First-principles data

triclinic Lu5Sc3C6 in #1 was studied in HSE06 hybrid DFT, where its hole mass (harmonic mean over directions) equals 0.225 m_e, its shear modulus (Hill average) equals 53.63 GPa, its Young's modulus (Hill average) equals 137.2 GPa, its energy of mixing from Sc4C3 and Lu4C3 in the I-43d structure equals 16.32 meV/atom, its Poisson's ratio (Hill average) equals 0.279 and its longitudinal speed of sound in a polycrystal equals 4.522 km/s.
tetragonal YIrPtSi2 in #129 was studied in PET-MAD-S 1.6 (machine-learned potential), where its volume equals 16.8 Å³ per atom.
a monoclinic zirconium germanate(010) slab in #14 (7.0 Å thin film) was studied in MACE-MPA-0 (machine-learned potential), where its surface energy equals 0.90 J/m².
A Sc substitutional on vanadium (site 1 of 3) in monoclinic pentavanadium octasulfide in #12 (sublattice concentration 1/10) was studied in r2SCAN meta-GGA, where its density of states within about 0.4 eV of the Fermi level equals 0.441 states/eV per atom, its spin polarisation near the Fermi level equals 4.90 %, its net spin moment of the cell equals 10.09 μB and its largest spin moment on one atom equals 1.786 μB.
The (11-20) surface of CoPdNi4 in P3m1 (7.6 Å film) was studied in HSE06 hybrid DFT (remark: doubtful: it includes the strain energy of another functional's geometry), where its surface energy equals 1.39 J/m².
Within MACE-MPA-0 (machine-learned potential), monoclinic Ca8Ga2Si in #12 is found to have a bulk modulus of 26 GPa.
Within r2SCAN meta-GGA, a Sb substitutional on Cr in hexagonal BaCrS3 in #194 (sublattice concentration 1/6) is found to have a density of states within about 0.4 eV of the Fermi level of 0.448 states/eV per atom, a spin polarisation near the Fermi level of 65.02 %, a net spin moment of the cell of 11.16 μB and a largest spin moment on one atom of 2.477 μB.
a cubic FrRbMnF6(110) slab in #216 (9.4 Å thin film) was studied in r2SCAN meta-GGA, where its net moment equals 0.33 μB per atom.
Within HSE06 hybrid DFT, a neutral vacancy on the Pt sublattice (next to 3 Ag and 9 Pt) in rhombohedral Pt4Ag in #166 (cell size N_atoms = 35) is found to have a density of states within about 0.4 eV of the Fermi level of 0.840 states/eV per atom.
an orthorhombic indium(II) iodide(001) slab in #52 (16.6 Å thin film) was studied in SG4 (remark: doubtful: it includes the strain energy of another functional's geometry), where its surface energy equals 0.00 J/m².
A Ta substitutional on W (site 2 of 3) in trigonal W3Se2Te4 in #156 (sublattice concentration 1/12) was studied in DFT-LDA (remark: doubtful), where its theoretical widest gap near the Fermi level equals 0.485 eV.
A neutral He interstitial defect in orthorhombic Ti6NbBi in #38 (cell size N_atoms = 32) was studied in r²SCAN+SOC, where its density of states within about 0.4 eV of the Fermi level equals 1.089 states/eV per atom.